Simulation summary

LiScZr2N4 (R-3m, rhombohedral) by r²SCAN → formation enthalpy -1.79 eV per atom